DFT results

According to ωB97X-D3(BJ), the gas-phase ligand-exchange reaction Hf(CH₃O)₄ + AlH₃ → HfH(CH₃O)₃ + AlH₂(CH₃O) has a reaction entropy at 298 K and 1 bar of 25.9 J/(mol K) and a zero-point contribution to the reaction enthalpy of 5.8 kJ/mol.
According to LAK on r²SCAN geometries, a Zn atom (bonded to 3 O; to 4 O without the defect; 3.77 Å from the defect) at interstitial H (charge -1; as a hydroxyl; nearest metals Zn at 2.5 Å, In at 2.6 Å, In at 2.6 Å, Ga at 2.7 Å and Zn at 2.9 Å) in amorphous InGaZnO_x (In/Ga/Zn molar ratio 5/1/6) (remark: such values missed their lab check; a learned potential made the glass; it may ionize in a larger cell; metals trap two of the electrons, and in HSE06 such forms are almost never as stable as charge +1) has a quadrupole coupling C_Q of ⁶⁷Zn of 51.4 MHz.
At the PBEsol + harmonic transition-state theory on rescaled r²SCAN geometries and vibrations level, Ar hopping between interstitial positions in rhodium metal (Rh) (space group #225) (remark: not checked against measurements; the small cell strains the interstitial, raising its energy; the small cell strains the saddle, raising its energy; most of the impurity would be trapped at vacancies, so a measured diffusivity would be lower) shows a log10 of the diffusivity in m²/s (100 °C) of -15.9, a log10 of the diffusivity in m²/s (400 °C) of -11.7, a log10 of the diffusivity in m²/s (800 °C) of -9.7, an activation energy of diffusion (Arrhenius slope at 400 °C) of 0.70 eV and a log10 of the diffusion prefactor D0 in m²/s (400 °C) of -6.4.
At the DFT-r2SCAN level, interstitial H in amorphous In-Ga-Zn-O with an In:Ga:Zn atomic ratio of 1:2:1 (independent structural model 3 with 171 atoms) (remark: a learned potential made the glass; not checked against measurements) shows a mean energy over all O sites, relative to the most stable form found (charge +1) of 0.96 eV and a standard deviation of the energy over all O sites (charge +1) of 0.34 eV.
At the r²SCAN+rVV10 level, Hf₀.₅Zr₀.₅O₂ + 6.25 at.% Ge (cation basis), orthorhombic Pbca, antipolar (in-plane lattice fixed to the polar phase's (111) plane at -3% biaxial strain, most stable orientation of this phase, one Hf₁₅Zr₁₅Ge₂O₆₄ special quasirandom structure) shows an effective coordination number of Ge of 5.8, a mean bond length of Ge of 1.931 Å, an effective coordination number of Hf of 6.8, a mean bond length of Hf of 2.115 Å, an effective coordination number of Zr of 6.7 and a mean bond length of Zr of 2.125 Å.
According to LAK on r²SCAN geometries, an In atom (neighbours O at 2.07, 2.13, 2.15, 2.16 and 2.21 Å; nearest metal Ga at 3.18 Å; 4.75 Å from the defect) at an O vacancy (charge +1; the missing O was bonded to 2 Ga and 1 Zn; nearest metals Ga at 1.8 Å, Ga at 1.8 Å, Zn at 2.1 Å, Zn at 2.9 Å and Zn at 3.6 Å) in low-density non-crystalline InGaZnO₄ (mass density 5.24 g/cm³) (remark: not checked against measurements; a learned potential made the glass; the structure isn't a minimum in HSE06; the isotropic part lacks core polarization; this form is never the stable one in HSE06) has an isotropic ¹¹⁵In hyperfine coupling of 56.2 MHz, a principal ¹¹⁵In hyperfine value (smallest in size) of 54.8 MHz, a principal ¹¹⁵In hyperfine value (middle in size) of 55.0 MHz and a principal ¹¹⁵In hyperfine value (largest in size) of 58.6 MHz.
According to B2GP-PLYP-D3(BJ)//ωB97X-D3(BJ), gaseous Si5H12 (name: neopentasilane) has a vertical ionization energy of 9.71 eV and an adiabatic ionization energy of 8.79 eV.
According to r²SCAN+rVV10, an isolated Ru adatom on H-passivated Si(111) with one H per top-layer Si atom (including reactive configurations with the surface) (remark: this method missed its lab check; it reacts with the surface, and a lower structure may well be missing) has a binding energy against the free atom (positive if bound) of 4.12 eV.
According to RPBE on rescaled rev-vdW-DF2 geometries, inward diffusion of B at the Ru(0001) surface (1.7 B atoms/nm², from its most stable site on the surface to that up to 2.15 Å deep) (remark: not checked against measurements) has an overall barrier (without zero-point energy) of 1.67 eV.
At the r²SCAN + Boltzmann transport with a constant mean free path level, CaHgSn (space group P63mc) (r2SCAN structure) (remark: this method missed its lab check; a component's sign depends on the scattering that is assumed; so anisotropic that a polycrystal's value can lie far from the mean) shows an ordinary weak-field Hall coefficient at 295 K (negative if electron-like) (field along a) of -62.9 ×10⁻¹⁰ m³/C, an ordinary weak-field Hall coefficient at 295 K (negative if electron-like) (field along c) of -58.7 ×10⁻¹⁰ m³/C and an ordinary weak-field Hall coefficient at 295 K (negative if electron-like) (averaged over directions) of -61.5 ×10⁻¹⁰ m³/C.
According to ωB97M-V//ωB97X-D3(BJ), the gas-phase dissociative ionization e⁻ + SiH3(vinyl) → SiH3 + C2H3⁺ + 2 e⁻ (remark: not checked against measurements) has a thermochemical threshold energy at 0 K of 12.58 eV.
According to RPBE on rescaled r²SCAN geometries, an additional N atom in a-WSi₂ (not ZPE-corrected, mean across cells) (remark: not checked against measurements; for H in metallic glasses such barriers are mostly above the measured ones; a learned potential made the glass) has an activation energy of permeation (per atom, from N2 gas) of 1.62 eV and an activation energy of diffusion of 1.93 eV.
At the ωB97M-V//ωB97X-D3(BJ) level, the gas-phase reaction ZrHF₃⁻ → ZrF₃⁻ + H (remark: not checked against measurements) shows a dissociation energy at 0 K of 2.68 eV.
According to DFT-HSE06, the vacancy–H complex (V_{Si}–Hᵢ) in 4H-silicon carbide (4H polytype, charge -1, spin 1, on the hexagonal site of Si, about C3v symmetry, nucleus: C with 4 Si at 1.88 to 1.90 Å, 2.97 Å from the atom with the most spin, mean of 3 alike) has an isotropic ¹³C hyperfine coupling a of 4.60 MHz, an axial ¹³C hyperfine coupling b (A∥ = a + 2b) of 1.29 MHz, a net spin on the atom (in its Voronoi cell) of 0.022 electrons, a net s spin on the atom (in its PAW sphere) of 0.002 electrons and a net p spin on the atom (in its PAW sphere) of 0.013 electrons.
According to ωB97M-V//ωB97X-D3(BJ), the product-side complex on the gas-phase ligand-exchange pathway from Al(CH₃)₂Cl + BH₃ to AlH(CH₃)Cl + BH₂CH₃ (singlet state) (remark: not checked against measurements) has an enthalpy at 298 K relative to the separated reactants of -137.8 kJ/mol.
According to PBE0-D3(BJ), the gas-phase reaction ZnCl(NEt2) → ZnCl + NEt2 (remark: not checked against measurements) has a bond dissociation enthalpy at 298 K of 273.3 kJ/mol and a reaction entropy at 298 K and 1 bar of 169 J/(mol K).
According to ωB97M-V//ωB97X-D3(BJ), the appearance of Cl⁺ from gaseous SeO₂Cl₂ under electron impact (co-products: SeO₂Cl + 2 e⁻) (remark: not checked against measurements) has a thermochemical threshold energy at 0 K of 14.98 eV.
At the a collision-limit estimate on CCSD(T)//PBE0-D3(BJ) level, the gas-phase reaction SnCl2(OH2) → SnCl2 + H2O (remark: not checked against measurements) shows a log10 of an upper bound on the high-pressure rate constant in s⁻¹ (200 °C) of 10.3, a log10 of an upper bound on the high-pressure rate constant in s⁻¹ (300 °C) of 11.4 and a log10 of an upper bound on the high-pressure rate constant in s⁻¹ (400 °C) of 12.2.
At the DFT-r2SCAN level, interstitial O in amorphous In-Zn oxide (In:Zn = 1:2) (at a site where it rests at charge 0 as a peroxide ion, with O bonded to Zn at 1.97 Å, Zn at 2.08 Å, and O bonded to In at 2.13 Å, In at 2.23 Å, Zn at 2.42 Å, Fermi level at the conduction band minimum, against ½O2) (remark: a learned potential made the glass; not checked against measurements, and a related check on crystals missed; one site in one model) shows a formation energy (charge 0) of 1.00 eV and a formation energy (charge -2) of 0.47 eV.
According to ωB97M-V/SMD//B3LYP-D4, the reaction with liquid water that breaks the Ge–N bond in a Ge(OH)₃-NHGe(OH)₃ cluster representing the oxidized surface of germanium nitride (microsolvated by 3 additional waters, in pure water, associative channel) (remark: this method missed its lab check) has a Gibbs energy of the product complex relative to the separated reactants (25 °C) of -5.5 kJ/mol.
According to DFT-r2SCAN, wurtzite Al₀.₆₇Sc₀.₃₃N alloyed with La at 16.7% of the cation sites (film orientation (0001), -1% biaxial strain, single quasi-random Al₂₄Sc₁₆La₈N₄₈ supercell, mono-domain) (remark: the same calculation in r2SCAN+rVV10 missed its lab check) has a piezoelectric constant d33,f of a clamped film (along its normal) of 8.57 pm/V.
At the r²SCAN-D4//ωB97X-D3(BJ) level, the abstraction MoCl₄(g) + H(g) → MoCl₃(g) + HCl(g) (remark: the same calculation in ωB97M-V missed its lab check on transition metals' reaction enthalpies) shows a reaction enthalpy at 298 K of -75.2 kJ/mol.
According to PBE0-D3(BJ)//ωB97X-D3(BJ), the gas-phase ion-pair formation e⁻ + Zn(allyl) → Zn⁺ + allyl⁻ + e⁻ (remark: not checked against measurements) has a thermochemical threshold energy at 0 K of 9.00 eV.
According to rev-vdW-DF2//r²SCAN+rVV10, initially unpassivated iridium (111) surface with sulfur adsorbed to an areal density of 7.9 atoms/nm² (0.76 nm^2 surface supercell) (remark: r2SCAN+rVV10 missed its lab check on level shifts) has a work function of 4.74 eV and a change in work function from the unmodified surface of -1.03 eV.